Simulation summary

* bixbyite indium oxide (Ia-3, cubic), H–N complex (H_{i}–N_{O}), net spin moment: 1 μB for charge +3, 0 μB for charge +2, metastable defect configuration for charge +3: HSE06 (remark: it has rearranged away from the named sites; one charge is never the lowest (negative U); the pair isn't bound at some charges; such values missed their lab check) relaxation energy (charge +3, from the geometry of charge +2) 1.18 eV, relaxation energy (charge +2, from the geometry of charge +3) 1.38 eV
* 3C-silicon carbide, Ag dopant on a Si site, M_tot = 3 μ_B at q = 0, M_tot = 2 μ_B at q = -1: r²SCAN (remark: the spin is unsure; such values missed their lab check) relaxation energy (charge 0, from the geometry of charge -1) 0.23 eV, Huang Rhys factor (charge 0, from the geometry of charge -1) 3.6, effective phonon energy (charge 0, along the 0/-1 configuration coordinate) 51 meV, relaxation energy (charge -1, from the geometry of charge 0) 0.22 eV, Huang Rhys factor (charge -1, from the geometry of charge 0) 3.4, effective phonon energy (charge -1, along the 0/-1 configuration coordinate) 53 meV
* cubic yttrium oxide, Zr dopant on an Y site, Y site, CN = 6 (O), d_avg = 2.28 Å, M = 1 μB (q = 0), 0 μB (q = -1), metastable at q = 0: HISS (remark: such values missed their lab check) relaxation energy (charge 0, from the geometry of charge -1) 1.23 eV, Huang Rhys factor (charge 0, from the geometry of charge -1) 34, effective phonon energy (charge 0, along the 0/-1 configuration coordinate) 31 meV, relaxation energy (charge -1, from the geometry of charge 0) 1.03 eV, Huang Rhys factor (charge -1, from the geometry of charge 0) 31, effective phonon energy (charge -1, along the 0/-1 configuration coordinate) 27 meV
* θ-alumina (C2/m, monoclinic), N dopant on an O site, O site, CN = 3 (Al), d_avg = 1.79 Å, M = 1 μB (q = 0), 0 μB (q = -1), metastable at q = -1: HISS (remark: such values missed their lab check) relaxation energy (charge 0, from the geometry of charge -1) 1.38 eV, Huang Rhys factor (charge 0, from the geometry of charge -1) 19, effective phonon energy (charge 0, along the 0/-1 configuration coordinate) 67 meV, relaxation energy (charge -1, from the geometry of charge 0) 1.41 eV, Huang Rhys factor (charge -1, from the geometry of charge 0) 18, effective phonon energy (charge -1, along the 0/-1 configuration coordinate) 71 meV
* wurtzite ZnO (P63mc), F on O's site next to a vacancy of Zn, net spin 2 μB at charge +1 and 1 μB at charge 0: DD-r2SCAN (remark: such values missed their lab check) relaxation energy (charge +1, from the geometry of charge 0) 0.76 eV, Huang Rhys factor (charge +1, from the geometry of charge 0) 24, effective phonon energy (charge +1, along the +1/0 configuration coordinate) 26 meV, relaxation energy (charge 0, from the geometry of charge +1) 0.97 eV, Huang Rhys factor (charge 0, from the geometry of charge +1) 28, effective phonon energy (charge 0, along the +1/0 configuration coordinate) 31 meV
* carbon (Fd-3m, cubic), Re substitutional, M_tot = 1 μ_B at q = 0, M_tot = 0 μ_B at q = -1: DD-r2SCAN (remark: such values missed their lab check) relaxation energy (charge 0, from the geometry of charge -1) 0.03 eV, Huang Rhys factor (charge 0, from the geometry of charge -1) 0.35, effective phonon energy (charge 0, along the 0/-1 configuration coordinate) 89 meV, relaxation energy (charge -1, from the geometry of charge 0) 0.03 eV, Huang Rhys factor (charge -1, from the geometry of charge 0) 0.36, effective phonon energy (charge -1, along the 0/-1 configuration coordinate) 91 meV
* silicon, In–Ge complex (In_{Si}–Ge_{Si}), M_tot = 1 μ_B at q = 0, M_tot = 0 μ_B at q = -1: HSE06 (remark: from an extrapolated curve; such values missed their lab check) relaxation energy (charge 0, from the geometry of charge -1) 0.11 eV, Huang Rhys factor (charge 0, from the geometry of charge -1) 4.9
* cubic scandium oxide (Ia-3, cubic), N dopant on an O site, net spin moment: 1 μB for charge +4, 2 μB for charge +3, metastable defect configuration for charge +3: DD-r2SCAN (remark: it has rearranged away from the named sites; one charge is never the lowest (negative U); such values missed their lab check) relaxation energy (charge +4, from the geometry of charge +3) 1.20 eV, Huang Rhys factor (charge +4, from the geometry of charge +3) 27, effective phonon energy (charge +4, along the +4/+3 configuration coordinate) 39 meV, relaxation energy (charge +3, from the geometry of charge +4) 1.19 eV, Huang Rhys factor (charge +3, from the geometry of charge +4) 26, effective phonon energy (charge +3, along the +4/+3 configuration coordinate) 40 meV
* rutile (titanium dioxide), Au dopant on a Ti site, magnetic moment 1 μB in charge state 0 and 0 μB in charge state -1, metastable configuration in charge states 0 and -1: HISS (remark: one charge is never the lowest (negative U); depends on the cell's size; a lower state was found; such values missed their lab check) relaxation energy (charge 0, from the geometry of charge -1) 1.19 eV, Huang Rhys factor (charge 0, from the geometry of charge -1) 23, effective phonon energy (charge 0, along the 0/-1 configuration coordinate) 46 meV, relaxation energy (charge -1, from the geometry of charge 0) 1.26 eV, Huang Rhys factor (charge -1, from the geometry of charge 0) 26, effective phonon energy (charge -1, along the 0/-1 configuration coordinate) 42 meV
* baddeleyite (zirconia), C dopant on an O site, 3-fold Zr-coordinated O site, mean distance 2.09 Å, total magnetic moment 0 μB for q = +6 and 1 μB for q = +5: HSE06 (remark: it has rearranged away from the named sites; one charge is never the lowest (negative U); an unsure charge correction; such values missed their lab check) relaxation energy (charge +6, from the geometry of charge +5) 2.15 eV, Huang Rhys factor (charge +6, from the geometry of charge +5) 42, effective phonon energy (charge +6, along the +6/+5 configuration coordinate) 49 meV, relaxation energy (charge +5, from the geometry of charge +6) 1.43 eV, Huang Rhys factor (charge +5, from the geometry of charge +6) 26, effective phonon energy (charge +5, along the +6/+5 configuration coordinate) 50 meV
* β-Si3N4 (P63/m), vacancy of N next to interstitial H, on the N site with 3 Si neighbours at a mean 1.74 Å, net spin 0 μB at charge -2 and 1 μB at charge -3: HSE06 (remark: such values missed their lab check) relaxation energy (charge -2, from the geometry of charge -3) 1.14 eV, Huang Rhys factor (charge -2, from the geometry of charge -3) 21, effective phonon energy (charge -2, along the -2/-3 configuration coordinate) 48 meV, relaxation energy (charge -3, from the geometry of charge -2) 0.96 eV, Huang Rhys factor (charge -3, from the geometry of charge -2) 18, effective phonon energy (charge -3, along the -2/-3 configuration coordinate) 45 meV
* gallium arsenide, H–Ga complex (H_{i}–Ga_{As}), M_tot = 1 μ_B at q = 0, M_tot = 0 μ_B at q = -1: DD-r2SCAN (remark: such values missed their lab check) relaxation energy (charge 0, from the geometry of charge -1) 0.17 eV, Huang Rhys factor (charge 0, from the geometry of charge -1) 9.9, effective phonon energy (charge 0, along the 0/-1 configuration coordinate) 16 meV, relaxation energy (charge -1, from the geometry of charge 0) 0.24 eV, Huang Rhys factor (charge -1, from the geometry of charge 0) 12, effective phonon energy (charge -1, along the 0/-1 configuration coordinate) 20 meV